crystal & system & method & remark & result \\
\hline
Ge monomer on Cu(111) & - & r²SCAN+rVV10 & this method missed its lab check on barriers & adatom migration barrier for hopping in the most favourable direction 0.067 eV \\
the reaction HCl* → Cl* + H* on Si-terminated CoSi2(111) precovered with 9.9 Cl per nm² & 1.12 nm² cell & RPBE//rev-vdW-DF2 & the layer has a lower arrangement that the search missed; the surface itself rearranges; counts from the reactant's rearranged layer; may include a further rebuilding of the surface & transition-state energy relative to the gas-phase reactant 1.72 eV; ΔE$_{a}$,app (covered − clean), with gas-phase reference states 1.35 eV \\